DFT results

bond scission in adsorbed AlH3(N(CH3)3) yielding the adsorbates AlH3 and N(CH3)3 on the Rh(111) facet was studied in RPBE//rev-vdW-DF2 (remark: it probably has a faster way to split), where its intrinsic activation energy of the surface step, from the adsorbed reactant equals 1.54 eV and its E_a,app (from the gas-phase reactant) equals -1.30 eV. Within r²SCAN+rVV10//rev-vdW-DF2, the reaction Zn(C2H5)2* → Zn(C2H5)* + C2H5* on Mo(110) (remark: the same calculation in rev-vdW-DF2 missed its lab check; the saddle has no imaginary mode on a rigid slab; it probably has a faster way to split) is found to have an intrinsic activation energy of the surface step, from the adsorbed reactant of 0.09 eV and an E_a,app (from the gas-phase reactant) of -1.93 eV. the reaction Ru(EtCp)2* → Ru(EtCp)* + (EtCp)* on Ru(0001) was studied in rev-vdW-DF2 (remark: this method missed its lab check; the path may rise further; only an estimate, as no saddle converged), where its intrinsic activation energy of the surface step, from the adsorbed reactant equals 1.65 eV and its E_a,app (from the gas-phase reactant) equals 0.20 eV. CH3CHCH(a) → CH3CCH(a) + H(a) on the Ir(111) facet was studied in r²SCAN+rVV10//rev-vdW-DF2 (remark: the same calculation in rev-vdW-DF2 missed its lab check), where its intrinsic activation energy of the surface step, from the adsorbed reactant equals 0.18 eV. Within r²SCAN+rVV10//rev-vdW-DF2, the reaction C2H6* → 2 CH3* on Si-terminated C54-TiSi2(111) (remark: the same calculation in rev-vdW-DF2 missed its lab check) is found to have an intrinsic activation energy of the surface step, from the adsorbed reactant of 2.50 eV and an E_a,app (from the gas-phase reactant) of 2.28 eV.